First-principles data

r2SCAN meta-GGA run on BiB3S6 [R3] finished: electronic permittivity = 5.40
HSE06 hybrid DFT run on W2NbCsO9 [Cmm2] finished: electronic permittivity = 4.49, lowest optical vibration at Γ = -84 cm⁻¹, highest vibration at Γ, with the longitudinal shift = 991 cm⁻¹
r2SCAN meta-GGA run on Sc2CBr2 [R-3m] finished: electronic permittivity = 7.25
r2SCAN meta-GGA run on CdAtIO6 [P2_12_12_1] finished: electronic permittivity = 4.56
r2SCAN meta-GGA run on sodium thiophosphate [Pmn2_1] finished: electronic permittivity = 3.18
r2SCAN meta-GGA run on natrolite (Na2Al2Si3O10·2H2O) finished: electronic permittivity = 2.20, lowest optical vibration at Γ = 54 cm⁻¹, highest vibration at Γ, with the longitudinal shift = 3705 cm⁻¹, mean frequency of the polar vibrations = 249 cm⁻¹
r2SCAN meta-GGA run on WTeSe [Pnma] finished: electronic permittivity = 12.02, lowest optical vibration = 13 cm⁻¹, highest vibration at Γ, with the longitudinal shift = 282 cm⁻¹, largest principal refractive index = 3.91, mean Born charge of W = -1.43 e
r2SCAN meta-GGA run on MgLi2Br4 [Pc] finished: electronic permittivity = 2.67, lowest optical vibration at Γ = 38 cm⁻¹, highest vibration at Γ, with the longitudinal shift = 361 cm⁻¹
r2SCAN meta-GGA run on cubic Sc2O3 [Ia-3] finished: electronic permittivity = 4.26, lowest optical vibration = 165 cm⁻¹, highest vibration at Γ, with the longitudinal shift = 719 cm⁻¹, largest principal refractive index = 2.06, largest principal Born charge of Sc = 4.33 e; vs measured: electronic permittivity 4 (square of refractive index)
r2SCAN meta-GGA run on AlC2N3Te [Pmmn] finished: electronic permittivity = 4.19
r2SCAN meta-GGA run on HfKF5 [Cmce] finished: electronic permittivity = 2.23, lowest optical vibration at Γ = 18 cm⁻¹, highest vibration at Γ, with the longitudinal shift = 635 cm⁻¹
r2SCAN meta-GGA run on LiNa2I3 [Cmc2_1] finished: electronic permittivity = 2.84
r2SCAN meta-GGA run on Tl2PdCl4 [P4/mmm] finished: electronic permittivity = 3.66, lowest optical vibration at Γ = 33 cm⁻¹, highest vibration at Γ, with the longitudinal shift = 324 cm⁻¹
r2SCAN meta-GGA run on Ta2Pr2O7Cl2 [C2/m] finished: electronic permittivity = 4.53, lowest optical vibration = 61 cm⁻¹, highest vibration at Γ, with the longitudinal shift = 902 cm⁻¹, largest principal refractive index = 2.17, largest principal Born charge of Ta = 8.03 e
r2SCAN meta-GGA run on LiMgPS4 [I-4] finished: electronic permittivity = 3.88, lowest optical vibration at Γ = 79 cm⁻¹, highest vibration at Γ, with the longitudinal shift = 592 cm⁻¹, mean frequency of the polar vibrations = 158 cm⁻¹
r2SCAN meta-GGA run on RbBa2LuS4 [Cmmm] finished: electronic permittivity = 4.51
r2SCAN meta-GGA run on CdZn(SCN)4 [P-1] finished: electronic permittivity = 3.46, lowest optical vibration at Γ = -47 cm⁻¹, highest vibration at Γ, with the longitudinal shift = 2217 cm⁻¹
r2SCAN meta-GGA run on RbHClF [Cm] finished: electronic permittivity = 1.97, lowest optical vibration at Γ = 77 cm⁻¹, highest vibration at Γ, with the longitudinal shift = 2798 cm⁻¹, mean frequency of the polar vibrations = 104 cm⁻¹
r2SCAN meta-GGA run on Tl3SbTe3 [R3m] finished: electronic permittivity = 12.86
r2SCAN meta-GGA run on rubidium trimolybdate [Pnma] finished: electronic permittivity = 3.51, lowest optical vibration at Γ = -29 cm⁻¹, highest vibration at Γ, with the longitudinal shift = 992 cm⁻¹
r2SCAN meta-GGA run on P3NSe3 [R3] finished: electronic permittivity = 7.82
r2SCAN meta-GGA run on TiHf2S6 [P-31m] finished: electronic permittivity = 9.49
r2SCAN meta-GGA run on ZnNa2GeO4 [Pc] finished: electronic permittivity = 2.88, lowest optical vibration at Γ = 99 cm⁻¹, highest vibration at Γ, with the longitudinal shift = 796 cm⁻¹, mean frequency of the polar vibrations = 295 cm⁻¹
r2SCAN meta-GGA run on RbI2Br [Pnma] finished: electronic permittivity = 4.36
r2SCAN meta-GGA run on TeCl [R-3m] finished: electronic permittivity = 11.86
r2SCAN meta-GGA run on MgAl2S4 [Fd-3m] finished: electronic permittivity = 5.09, lowest optical vibration at Γ = 141 cm⁻¹, highest vibration at Γ, with the longitudinal shift = 480 cm⁻¹, mean frequency of the polar vibrations = 325 cm⁻¹
r2SCAN meta-GGA run on BiLiS2 [R-3m] finished: electronic permittivity = 8.66, lowest optical vibration at Γ = 56 cm⁻¹, highest vibration at Γ, with the longitudinal shift = 332 cm⁻¹, mean frequency of the polar vibrations = 57 cm⁻¹
r2SCAN meta-GGA run on BaTeO3 [R3m] finished: electronic permittivity = 4.47, lowest optical vibration at Γ = 12 cm⁻¹, highest vibration at Γ, with the longitudinal shift = 702 cm⁻¹, mean frequency of the polar vibrations = 84 cm⁻¹
r2SCAN meta-GGA run on BeLiN [P4/nmm] finished: electronic permittivity = 4.13, lowest optical vibration at Γ = 181 cm⁻¹, highest vibration at Γ, with the longitudinal shift = 968 cm⁻¹, static birefringence = 2.32, lowest polar vibration = 181 cm⁻¹
r2SCAN meta-GGA run on Cs2MoO2S2 [C2/c] finished: electronic permittivity = 3.37
r2SCAN meta-GGA run on MgMoTeO6 [P21212] finished: electronic permittivity = 4.23
r2SCAN meta-GGA run on xenotime-type scandium phosphate finished: electronic permittivity = 3.55, lowest optical vibration = 125 cm⁻¹, highest vibration at Γ, with the longitudinal shift = 1203 cm⁻¹, largest principal refractive index = 1.97, largest principal Born charge of Sc = 4.13 e